| Crystal | Symmetry | Functional | Incompressibility [GPa] |
|---|---|---|---|
| AlLaO8Ta2 | Imm2 | HSE06 hybrid DFT | 158 |
| BaSrGe | F-43m | PET-MAD-S 1.6+D3(BJ) (machine-learned potential) | 29 |